{"formula": "amorphous ternary oxide containing indium and gallium in a mole ratio of 1 to 2", "case": "O atom (bonded to 1 In and 2 Ga; 2.82 Å from the defect) at an O vacancy holding two H (charge +2; as one H on metal and a hydroxyl; the missing O was bonded to 2 Ga; nearest metals Ga at 1.8 Å, Ga at 2.0 Å, Ga at 2.7 Å, In at 3.3 Å and In at 3.5 Å)", "xc": "HSE06 on r2SCAN geometries", "remark": "such values missed their lab check; a learned potential made the glass", "quadrupole coupling C_Q of ¹⁷O [MHz]": 4.71}
{"formula": "diamond cubic silicon", "case": "As at a substitutional site adjacent to S at a substitutional site, charge 0, spin 1/2, about Cs symmetry, nucleus: S with 3 Si at 2.28 to 2.31 Å, part of the defect, 2.3 Å from the atom with the most spin", "xc": "HSE", "remark": "the cell is far too small for this state; the isotropic part lacks core polarization", "isotropic ³³S hyperfine coupling a [MHz]": 161, "axial ³³S hyperfine coupling b (A∥ = a + 2b) [MHz]": 1.81}
{"formula": "Al3Ir intermetallic", "sg": "P6_3/mmc, #194", "case": "unsupported (0001) film with a thickness of 3.1 nm, made, 24 atomic layers, both faces Al-terminated and cut 1.32 Å above the next Al/Ir layer", "xc": "RPBE on rescaled r2SCAN geometries", "remark": "not checked against measurements", "excess energy over the bulk crystal (0 K) [eV/atom]": 0.080, "excess energy per nominal surface area (0 K) [J/m²]": 1.27}
{"formula": "the reaction CH3CHCH* → CH3CCH* + H* on Al/Ru-terminated RuAl(110)", "xc": "RPBE//rev-vdW-DF2", "remark": "not checked against measurements", "reaction energy (each species adsorbed separately) [eV]": -0.58}
{"formula": "monoclinic zirconia", "case": "Cl substitutional on O adjacent to a Ge substitutional on Zr, charge -1, on the O site with 3 Zr at 2.05 to 2.16 Å, atom: Ge with 4 O at 1.92 to 2.32 Å and 1 Cl at 2.49 Å, part of the defect", "xc": "r2SCAN ΔSCF", "remark": "such values missed their lab check", "core-level Ge 2p binding-energy shift (relative to Ge on Zr's site at charge 0) [eV]": -1.81, "initial-state part of the Ge 2p shift (relative to Ge on Zr's site at charge 0) [eV]": -1.70, "final-state (screening) part of the Ge 2p shift (relative to Ge on Zr's site at charge 0) [eV]": -0.11}
{"formula": "the aqueous half-reaction [MoOCl2(OH)3]²⁻ + H⁺ + e⁻ ⇌ [MoCl2(OH)4]²⁻", "xc": "ωB97M-V/SMD//B3LYP-D4 with 12 explicit outer waters", "remark": "the method's mean absolute error on like measurements is 0.19 V", "standard reduction potential vs SHE [V]": 0.02}
{"formula": "initially bare Ir(100), after adsorbing 6.8 F per nm²", "case": "reaction 1/2 F2(g) → F(surface), 1.18 nm² cell", "xc": "rev-vdW-DF2//r2SCAN+rVV10", "remark": "r2SCAN+rVV10 missed its lab check", "mean reaction energy (from zero up to this coverage) [eV]": -2.69, "mean reaction energy (from 3.4 per nm² up to this coverage) [eV]": -2.62}
{"formula": "amorphous oxide with a metal composition of In:Ga:Zn = 3:2:1", "case": "O atom (bonded to 2 In and 1 Ga; 3.40 Å from the defect) at interstitial H (charge -1; as a hydroxyl; nearest metals Ga at 2.3 Å, Ga at 2.6 Å, Zn at 2.6 Å, Ga at 2.7 Å and In at 2.9 Å)", "xc": "HSE06 on r2SCAN geometries", "remark": "such values missed their lab check; a learned potential made the glass; it may ionize in a larger cell; metals trap two of the electrons, and in HSE06 such forms are almost never as stable as charge +1", "quadrupole coupling C_Q of ¹⁷O [MHz]": 3.90}
{"formula": "dissociation of adsorbed SiH2I2 into adsorbed SiH2I and I on the F-covered, Si-terminated NbSi2(10-12) surface (16.3 F nm⁻²)", "case": "1.53 nm² cell", "xc": "harmonic transition-state theory on rev-vdW-DF2", "remark": "this method missed its lab check on clean surfaces' barriers; the surface itself rearranges; it may split as it lands; the layer has a lower arrangement that the search missed; the layer rearranges into a higher form than its reference, and a lower one may exist; may include a further rebuilding of the surface; only an estimate, as no saddle converged", "log10 of the forward rate constant in s⁻¹ (200 °C)": -11.6, "log10 of the forward rate constant in s⁻¹ (300 °C)": -7.3, "log10 of the forward rate constant in s⁻¹ (400 °C)": -4.2}
{"formula": "Si3N4 on Si(111)", "case": "N atom (bonded to 1 H at 1.01 Å and 2 Si at 1.69 to 1.73 Å; 3.2 Å from the defect's centre; 5.0 Å into the amorphous Si3N4 from the other interface) at an N vacancy (charge 0; spin moment 1 μB; 4.2 Å into the amorphous Si3N4 from the interface) in a stack", "xc": "HSE06 ΔSCF", "remark": "atoms' shifts narrowly missed their lab check; one small model of the interface; the mean of any spin-split line; atoms move off their sites", "core-level N 1s binding-energy shift (relative to the same atom without the defect) [eV]": -2.04}
{"formula": "monoclinic HfO2", "sg": "P21/c", "case": "Al on Hf's site next to W on Hf's site, charge 0, spin 1/2, about C1 symmetry, nucleus: Hf with 7 O at 2.02 to 2.24 Å, 3.38 Å from the atom with the most spin", "xc": "HSE", "remark": "hardly checked against measurements for such a metal; the isotropic part lacks core polarization", "principal ¹⁷⁷Hf hyperfine value (smallest in size) [MHz]": 28.4, "principal ¹⁷⁷Hf hyperfine value (middle in size) [MHz]": 29.3, "principal ¹⁷⁷Hf hyperfine value (largest in size) [MHz]": 32.0}
{"formula": "short-circuited metal-insulator-metal stack (metal: Au(001), insulator: wurtzite Al0.67Sc0.33N(0001))", "case": "8 cation planes thick, ordered alloy with zigzag chains of the rarer cation, fcc Au strained to fit the film, abrupt single-domain model, at the interface that the polarization points away from", "xc": "r2SCAN+rVV10", "remark": "not checked against measurements", "areal density of contacts from the film's Sc to the electrode's Au [per nm²]": 9.6, "shortest length of contacts from the film's Sc to the electrode's Au [Å]": 2.93, "mean length of contacts from the film's Sc to the electrode's Au [Å]": 3.11}
{"formula": "amorphous ternary oxide containing indium and zinc in a mole ratio of 1 to 3", "case": "O atom (bonded to 1 In and 3 Zn; 2.56 Å from the defect) at an O vacancy holding one H (charge -1; as H on metal; the missing O was bonded to 1 In and 3 Zn; nearest metals In at 1.7 Å, Zn at 1.9 Å, Zn at 2.0 Å, Zn at 2.2 Å and Zn at 3.1 Å)", "xc": "HSE06 on r2SCAN geometries", "remark": "such values missed their lab check; a learned potential made the glass; it may ionize in a larger cell; metals trap two of the electrons, and in HSE06 such forms are almost never as stable as charge +1", "quadrupole coupling C_Q of ¹⁷O [MHz]": -1.38}
{"formula": "OH/4H-SiC(0001) (1 ML, Si on-top sites)", "case": "band of the O-H stretch of weakly hydrogen-bonded OH bonded to Mo and Si (2 modes per cell) at the reacting site after the step O-H* + MoO2Cl2 → O-MoO2Cl* + HCl, 1.0 nm² cell", "xc": "r2SCAN+rVV10", "remark": "an idealized termination; the product may have lower forms", "mean length of the stretching bonds [Å]": 0.975, "Cartesian force constant between the bond's two atoms (along the bond) [eV/Å²]": 43.7, "hydrogen-bond length from H to O [Å]": 2.27}
{"formula": "amorphous In-Ga-Zn oxide (In:Ga:Zn = 2:1:3)", "case": "In atom (bonded to 6 O; 3.72 Å from the defect) at interstitial H (charge -1; as a hydroxyl; nearest metals Zn at 2.5 Å, Zn at 2.6 Å, Zn at 2.6 Å, Ga at 2.7 Å and In at 2.7 Å)", "xc": "HSE06 on r2SCAN geometries", "remark": "such values missed their lab check, which had only other elements; a learned potential made the glass; it may ionize in a larger cell; metals trap two of the electrons, and in HSE06 such forms are almost never as stable as charge +1", "quadrupole coupling C_Q of ¹¹⁵In [MHz]": -221}
{"formula": "reactant complex for gas-phase abstraction from RuF5 by GeH3 to give RuF4 and GeH3F", "case": "quintet", "xc": "PBE0-D3(BJ)//ωB97X-D3(BJ)", "remark": "not checked against measurements", "enthalpy at 298 K relative to the separated reactants [kJ/mol]": -73.8}
{"formula": "gaseous Pt(CO)2(CNMe)", "case": "name: dicarbonyl(methyl isocyanide)platinum", "xc": "G0W0@ωB97X-D3(BJ)//ωB97X-D3(BJ)", "remark": "not checked against measurements", "binding energy of occupied level 13 (counted from the highest, with levels of like energy grouped) [eV]": 18.9, "binding energy of occupied level 14 (counted from the highest, with levels of like energy grouped) [eV]": 25.4, "binding energy of occupied level 15 (counted from the highest, with levels of like energy grouped) [eV]": 30.3, "binding energy of occupied level 16 (counted from the highest, with levels of like energy grouped) [eV]": 34.3}
{"formula": "amorphous ternary oxide containing indium and gallium in a mole ratio of 2 to 1", "case": "O atom (bonded to 2 In and 1 Ga; 3.99 Å from the defect) at an O vacancy with one H 4.1 Å away (charge -1; as H on metal; the missing O was bonded to 1 In and 2 Ga; the metals nearest to the vacant site are In at 1.6 Å, In at 1.6 Å, In at 2.9 Å, In at 3.2 Å and Ga at 3.5 Å)", "xc": "r²SCAN", "remark": "not checked against measurements; a learned potential made the glass; metals trap two of the electrons, and in HSE06 such forms are almost never as stable as charge +1; without the cell's charged background, about 0.2 eV higher per unit of positive charge; with the core hole its sign may differ", "initial-state O 1s binding-energy shift (relative to its element's mean in the defect-free film) [eV]": -0.42, "initial-state O 1s binding-energy shift (relative to the same atom without the defect) [eV]": -0.21}
{"formula": "amorphous ternary oxide containing indium and zinc in a mole ratio of 1 to 2", "case": "O atom (bonded to 1 In and 3 Zn at 1.96 to 2.16 Å), defect-free, quenched sample 4", "xc": "LAK on r2SCAN geometries", "remark": "such values missed their lab check; a learned potential made the glass", "quadrupole coupling C_Q of ¹⁷O [MHz]": -1.66}
{"formula": "Sb_Ti in Ti5Si3(0001) (Si/Ti-terminated, site depth 3.8 Å)", "xc": "rev-vdW-DF2", "remark": "this method missed its lab check on pure metals", "substitution energy (Sb taken from gaseous SbH3 minus 3/2 H2, Ti returned to solid Ti) [eV]": 1.68}
{"formula": "cubic diamond (carbon)", "case": "Pt at a substitutional site, charge -1, spin 3/2, about Td symmetry, nucleus: C with 4 C at 1.52 to 1.54 Å, 5.06 Å from the atom with the most spin, mean of 12 alike", "xc": "HSE", "principal ¹³C hyperfine value (smallest in size) [MHz]": 1.24, "principal ¹³C hyperfine value (middle in size) [MHz]": 1.33, "principal ¹³C hyperfine value (largest in size) [MHz]": 2.34, "core-polarization part of the isotropic ¹³C hyperfine coupling [MHz]": -0.24}
{"formula": "amorphous ternary oxide containing gallium and zinc in a mole ratio of 1 to 2", "case": "O atom (neighbours Ga at 1.87 Å (which has 4 O), Ga at 1.91 Å (4 O), Zn at 2.00 Å (4 O), Zn at 2.38 Å (5 O)), defect-free, quenched sample 2, 1 eV broadening, energy scale calibrated to ZnO's measured peak", "xc": "r2SCAN with half a core hole", "remark": "not checked against measurements; a learned potential made the glass", "peak cross-section of the O K-edge absorption (1st of 3 peaks) [Mb]": 1.20, "peak cross-section of the O K-edge absorption (2nd of 3 peaks) [Mb]": 1.25, "peak cross-section of the O K-edge absorption (3rd of 3 peaks) [Mb]": 0.84}
{"formula": "solid La(C9H19N2)(C5Me5)2 (C9H19N2 has SMILES CCC(=NC(C)C)[N-]C(C)C)", "case": "molecular crystal, space group P21/c, 4 formula units per primitive cell, hypothetical packing copied from the Y analogue", "xc": "rev-vdW-DF2", "remark": "this method missed its lab check on differences between like compounds; this functional's sublimation energies depend on the pseudopotentials", "static sublimation energy (no vibrations) [kJ/mol]": 151.7, "sublimation enthalpy at 298 K (estimated as the static energy minus 2RT) [kJ/mol]": 146.8, "energy to separate the crystal into unrelaxed molecules [kJ/mol]": 158.2, "energy change of a free molecule on relaxing from its shape in the crystal [kJ/mol]": -6.5}
{"formula": "OH-covered wurtzite ZnO(0001) with 5.6 bridging OH groups per nm²", "case": "reaction O-H* + O-Zn(OH)* → (O)2Zn* + H2O (condensation; following O-H* + ZnMe2 → O-ZnMe* + CH4 and then O-ZnMe* + H2O → O-Zn(OH)* + CH4; the grafted Zn is bonded to one O and one OH of the surface), 1.08 nm² cell", "xc": "HSE06-D3(BJ)//r2SCAN+rVV10", "remark": "not checked against measurements; may be largely strain; the polar slab has an unscreened field", "reaction energy (to the separated products) [eV]": 2.02, "reaction energy (to the adsorbed products, before desorption) [eV]": 1.21, "desorption energy of the gaseous product [eV]": 0.82}